According to N12, PtSn3S5Se3 (space group P3m1) has a theoretical widest band gap in the vicinity of the Fermi level of 0.432 eV and a theoretical energy gap between occupied and unoccupied states of 0.432 eV. At the HSE06 level, Al6In2As3Sb5 (space group R3m) shows a theoretical widest band gap in the vicinity of the Fermi level of 0.462 eV and a theoretical energy gap between occupied and unoccupied states of 0.462 eV. According to DD-RSH-CAM, cadmium-site palladium in CdAs2 (cadmium diarsenide) (space group I4_122) (substituted fraction x = 1/16) has a theoretical widest band gap in the vicinity of the Fermi level of 0.567 eV and a theoretical energy gap between occupied and unoccupied states of 0.567 eV. When undoped CdAs2 (tetragonal, I4122) is measured, the band gap is 1.0 eV. At the HSE06 level, S substituting for F in Cs3H2F (space group I4/mmm) (1 in 5) shows a theoretical widest band gap in the vicinity of the Fermi level of 3.205 eV, a theoretical energy gap between occupied and unoccupied states of 0.472 eV, a total spin moment per cell of 1 μ_B and a maximum spin magnetic moment on a single atom of 0.470 μ_B. According to HSE06, B substituting for Si in CdSiP2 (space group I-42d) (25% B) has a theoretical widest band gap in the vicinity of the Fermi level of 1.679 eV and a theoretical energy gap between occupied and unoccupied states of 0.000 eV. Experiment gives undoped CdSiP2 (I-42d) a band gap of 2.2 eV. At the RS-DDH level, the neutral mercury self-interstitial in HgCa2Br6 (space group C2/m) (periodic cell with 27 atoms) (remark: doubtful) shows a theoretical widest band gap in the vicinity of the Fermi level of 2.780 eV. According to LDA, neutral oxygen at an interstitial site in MnSb4Se7 (space group C2/m) (periodic cell with 36 atoms) (remark: not the ground state; doubtful: the moment doesn't fit the electron count, so bands are partly filled on this k-mesh) has a theoretical widest band gap in the vicinity of the Fermi level of 0.272 eV and a theoretical energy gap between occupied and unoccupied states of 0.000 eV. According to HSE06+D3(BJ), Pt2Hf3Se10 (space group C2/m) has a theoretical widest band gap in the vicinity of the Fermi level of 0.703 eV and a theoretical energy gap between occupied and unoccupied states of 0.703 eV. According to r2SCAN, a neutral F vacancy (site 1 of 3) in a sheet of MgSb2F8 (33-atom cell) has a theoretical widest band gap in the vicinity of the Fermi level of 2.586 eV and a theoretical energy gap between occupied and unoccupied states of 1.803 eV. At the TASK level, sulfur-site iodine (site 1 of 3) in Ga2In2S3Te (space group P3m1) (substituted fraction x = 1/12) (remark: doubtful) shows a theoretical widest band gap in the vicinity of the Fermi level of 1.170 eV. According to HSE06, a neutral tellurium monovacancy in SnAlAgTe4 (space group I-4) (periodic cell with 35 atoms) has a theoretical widest band gap in the vicinity of the Fermi level of 1.045 eV and a theoretical energy gap between occupied and unoccupied states of 1.045 eV. According to mBEEF, Ag3CsSe2 (space group C2/m) has a theoretical widest band gap in the vicinity of the Fermi level of 0.639 eV and a theoretical energy gap between occupied and unoccupied states of 0.639 eV. According to HSE06, phosphorus-site silicon (site 3 of 3) in B5P3AsSb (space group R3m) (substituted fraction x = 1/12) has a theoretical widest band gap in the vicinity of the Fermi level of 0.967 eV and a theoretical energy gap between occupied and unoccupied states of 0.000 eV. At the OFR2 level, bismuth-site magnesium in Bi2Ca2Se5 (space group P-3m1) (substituted fraction x = 1/8) (remark: doubtful: the moment doesn't fit the electron count, so bands are partly filled on this k-mesh) shows a theoretical widest band gap in the vicinity of the Fermi level of 1.127 eV and a theoretical energy gap between occupied and unoccupied states of 0.000 eV. At the HSE06 level, zinc-site calcium in Zn2SiO4 (zinc silicate) (space group I-42d) (substituted fraction x = 1/8) shows a theoretical widest band gap in the vicinity of the Fermi level of 4.710 eV and a theoretical energy gap between occupied and unoccupied states of 4.710 eV. When undoped Zn2SiO4 (willemite, R-3) is measured, the band gap is 5.4 eV. According to HSE06, a neutral chlorine monovacancy in NiBa2Te4O10Cl2 (space group P-1) (periodic cell with 38 atoms) has a theoretical widest band gap in the vicinity of the Fermi level of 1.951 eV, a theoretical energy gap between occupied and unoccupied states of 1.951 eV, a total spin moment per cell of 3 μ_B and a maximum spin magnetic moment on a single atom of 1.721 μ_B. According to HSE06+SOC, Bi2Si3O9 (space group P6_3/m) has a theoretical widest band gap in the vicinity of the Fermi level of 4.899 eV and a theoretical energy gap between occupied and unoccupied states of 4.899 eV. According to DD-r2SCANH, beryllium-site nickel in wurtzite beryllium oxide (substituted fraction x = 1/36) (remark: doubtful: the run may have ended in a false, metastable or unconverged electronic or spin state) has a theoretical widest band gap in the vicinity of the Fermi level of 3.602 eV and a theoretical energy gap between occupied and unoccupied states of 3.602 eV. As measured, undoped BeO (wurtzite, P63mc) has a band gap of 10.63 eV (77 K, direct). According to HSE06, a neutral fluorine monovacancy (site 4 of 4) in ZrCdTlF7 (space group Cmcm) (periodic cell with 40 atoms) (remark: doubtful: a label or description may not fit the structure that was computed) has a theoretical widest band gap in the vicinity of the Fermi level of 3.704 eV, a theoretical energy gap between occupied and unoccupied states of 1.470 eV and a maximum spin magnetic moment on a single atom of 0.148 μ_B. At the HSEsol level, neutral antisite cadmium on the zinc sublattice (site 1 of 2) in Zn2Hg3CdS6 (space group Cm) (periodic cell with 36 atoms) shows a theoretical widest band gap in the vicinity of the Fermi level of 1.242 eV and a theoretical energy gap between occupied and unoccupied states of 1.242 eV. At the HISS level, neutral antisite platinum on the tin sublattice in PtSn2Se6 (space group P-31m) (periodic cell with 27 atoms) shows a theoretical widest band gap in the vicinity of the Fermi level of 1.656 eV and a theoretical energy gap between occupied and unoccupied states of 1.656 eV. At the HSE06 level, Ca3Gd4O9 (space group R3) shows a theoretical widest band gap in the vicinity of the Fermi level of 4.978 eV, a theoretical energy gap between occupied and unoccupied states of 4.978 eV and a maximum spin magnetic moment on a single atom of 6.923 μ_B. At the TM level, RbNaZnS2 (space group C2/c) shows a theoretical widest band gap in the vicinity of the Fermi level of 2.365 eV and a theoretical energy gap between occupied and unoccupied states of 2.365 eV. At the SCAN+rVV10 level, Ga substituting for Ni (site 2 of 3) in Ba6Ni5O15 (space group R32) (1 in 5) shows a theoretical widest band gap in the vicinity of the Fermi level of 1.383 eV and a theoretical energy gap between occupied and unoccupied states of 0.000 eV. At the HSE06 level, selenium-site tellurium in SnPbSSe (space group P2_1/m) (substituted fraction x = 1/8) (remark: doubtful: the cells may differ in a second way, such as a distortion that only some of them made, so their differences needn't come from the stated change) shows a theoretical widest band gap in the vicinity of the Fermi level of 1.074 eV and a theoretical energy gap between occupied and unoccupied states of 1.074 eV. According to HISS, a 2D sheet of WSTe has a theoretical widest band gap in the vicinity of the Fermi level of 1.747 eV and a theoretical energy gap between occupied and unoccupied states of 1.747 eV. At the PBEsol level, Cd substituting for Si in β-Y2Si2O7 (space group C2/m) (1 in 6) shows a theoretical widest band gap in the vicinity of the Fermi level of 3.814 eV and a theoretical energy gap between occupied and unoccupied states of 0.000 eV. According to HSE06, CdGeTeO6 (space group P312) has a theoretical widest band gap in the vicinity of the Fermi level of 3.738 eV and a theoretical energy gap between occupied and unoccupied states of 3.738 eV. At the HSE06 level, CrZn2MgN4 (space group Pmn2_1) shows a theoretical widest band gap in the vicinity of the Fermi level of 2.232 eV and a theoretical energy gap between occupied and unoccupied states of 2.232 eV. According to HSE06, neutral lithium at an interstitial site in Ga7P4AsSb2 (space group Cm) (periodic cell with 28 atoms) has a theoretical widest band gap in the vicinity of the Fermi level of 1.109 eV and a theoretical energy gap between occupied and unoccupied states of 0.000 eV. At the HISS level, sulfur-site arsenic (5-fold site) in CsPS3 (space group Immm) (substituted fraction x = 1/18) shows a theoretical widest band gap in the vicinity of the Fermi level of 1.720 eV, a theoretical energy gap between occupied and unoccupied states of 1.720 eV, a total spin moment per cell of 1 μ_B and a maximum spin magnetic moment on a single atom of 0.344 μ_B. At the DD-r2SCANH level, rhodium-site cobalt in RhAcH6 (space group R-3m) (substituted fraction x = 1/4) shows a theoretical widest band gap in the vicinity of the Fermi level of 3.590 eV and a theoretical energy gap between occupied and unoccupied states of 3.590 eV.